Computed values

| Compound | Space group | Case | Theory | Remark | Result |
|---|---|---|---|---|---|
| Ti4O5 | I4/m | (1 3 0) facet | r²SCAN+U | - | E_ads(H2O) on a metal or metalloid ion -0.76 eV; E_ads(NH3) on a metal or metalloid ion -0.87 eV; H2O adsorption energy minus NH3 adsorption energy on a metal/metalloid cation 0.11 eV |
| ZrTi15O32 | I-4m2 | (101) surface, on: cation | DFT (r2SCAN) | - | E_ads(H2O) on a metal or metalloid ion -1.01 eV; E_ads(NH3) on a metal or metalloid ion -1.22 eV; H2O adsorption energy minus NH3 adsorption energy on a metal/metalloid cation 0.22 eV |
| ζ-Nb2O5 | - | (1 1 1) facet, on: cation | DFT (r2SCAN) | - | E_ads(H2O) on a metal or metalloid ion -1.25 eV; E_ads(NH3) on a metal or metalloid ion -1.25 eV; H2O adsorption energy minus NH3 adsorption energy on a metal/metalloid cation 0.00 eV |
| CuTiO3 | P-1 | (111) surface, on: cation | r²SCAN+U | - | E_ads(H2O) on a metal or metalloid ion -0.86 eV; E_ads(NH3) on a metal or metalloid ion -1.25 eV; H2O adsorption energy minus NH3 adsorption energy on a metal/metalloid cation 0.39 eV |
| LaTa7O19 | P-6c2 | (0001) surface | DFT (r2SCAN) | with the H2O split | E_ads(H2O) on a metal or metalloid ion -2.74 eV; H2O adsorption energy minus NH3 adsorption energy on a metal/metalloid cation -0.50 eV |
| CuMn2GaO6 | C2/c | (001) surface, on: cation | r²SCAN+U | with the H2O split | E_ads(H2O) on a metal or metalloid ion -1.35 eV; CO adsorption energy minus H2O adsorption energy on a metal/metalloid cation -0.74 eV |
| Ba5Cu2Cr2O7Te2 | I4/mmm | (1 1 2) facet, on: cation | DFT (r2SCAN) | with the H2O split | E_ads(H2O) on a metal or metalloid ion -2.52 eV; CO adsorption energy minus H2O adsorption energy on a metal/metalloid cation 1.35 eV |
| Pb3O5 | Cmce | (0 1 0) facet | DFT (r2SCAN) | with the H2O split | E_ads(H2O) on a metal or metalloid ion -1.17 eV; CO adsorption energy minus H2O adsorption energy on a metal/metalloid cation 0.96 eV |
| PdCrO4 | C2/c | (1 1 1) facet, on: cation | r²SCAN+U | - | E_ads(H2O) on a metal or metalloid ion -1.60 eV; E_ads(NH3) on a metal or metalloid ion -2.28 eV; H2O adsorption energy minus NH3 adsorption energy on a metal/metalloid cation 0.68 eV |
| MnTi2O6 | Pbcn | (310) surface | r²SCAN+U | - | E_ads(H2O) on a metal or metalloid ion -1.59 eV; E_ads(NH3) on a metal or metalloid ion -1.81 eV; H2O adsorption energy minus NH3 adsorption energy on a metal/metalloid cation 0.22 eV |
| Cu2Ti3O7 | P-1 | (110) surface | DFT (r2SCAN) | - | E_ads(H2O) on a metal or metalloid ion -0.95 eV; E_ads(CO) on a metal or metalloid ion -1.03 eV; CO adsorption energy minus H2O adsorption energy on a metal/metalloid cation -0.08 eV |
| ordered Ga0.5Al1.5O3 | P-1 | (0 0 1) facet | DFT (r2SCAN) | - | E_ads(H2O) on a metal or metalloid ion -0.76 eV; E_ads(NH3) on a metal or metalloid ion -1.00 eV; H2O adsorption energy minus NH3 adsorption energy on a metal/metalloid cation 0.24 eV |